First-principles data

Crystal, Space group, System, Method, Remark, Result, measured
high tridymite (SiO2), -, (11-20) plane strained biaxially by -3%, PBE+D3(BJ), -, computed band-gap energy 6.79 eV, unstrained SiO2 (phase not stated): band gap = 9.0 eV (indirect)
AgPt3, #221, lattice parameters set to AgAl3 values, GGA-PBE, -, average nearest-neighbour interatomic distance 2.883 angstrom; avg. NN distance at the Pt site (12 neighbors) 2.883 angstrom, -
ordered GeSe0.5Te0.5, #8, -, HSE06@PBE, -, computed lowest direct bandgap 0.952 eV, -
HfSeTe, -, "freestanding sheet, ε_biax = +3% in plane", MACE-MPA-0 (machine-learned potential), -, lowest optical phonon frequency at Γ (imaginary shown as negative) 96.91 1/cm, -
WHfO4, #65, external pressure of 8 GPa, GGA-PBE, -, volume per atom 11.6 Å^3/atom, -
GeScSbTe4, R3m, -, LDA, -, formation energy -0.50 eV per atom, -
CdAl, R-3m, -, GGA-PBE, -, "near-Fermi-level density of states (DOS, window half-width ≈ 0.2 eV) 0.379 states/eV per atom; mean carrier speed at the Fermi energy 12.82 10⁵ m/s", -
Ga3P2As, P3m1, "+2.25% uniaxial strain along [0001], other dimensions held", GFN1-xTB (tight binding), without LO-TO splitting, highest Γ-point phonon frequency 308 1/cm, -
Pt3PdGe4, #6, under uniaxial strain of +2% in the [010] direction, r²SCAN, -, length of lattice vector a 5.722 angstrom; lattice constant b 3.759 angstrom; unit-cell parameter c 6.125 angstrom; mass density 12.38 g/cm^3; average nearest-neighbour interatomic distance 2.484 angstrom; shortest center-to-vertex distance in the Pd coordination polyhedron 2.483 angstrom, -
zinc-blende AlAs, -, (111) plane strained biaxially by +2%, HSE06@PBE, -, computed band-gap energy 2.02 eV, "unstrained AlAs (cubic, F-43m): band gap = 2.16 eV (indirect)"
Ge2VSbTe5, #156, (0001) plane strained biaxially by +0.8%, rev-vdW-DF2, -, volume per atom 28.0 Å^3/atom, -
ζ-CrZn13, -, -, GGA-PBEsol, -, volume per atom 14.2 Å^3/atom, -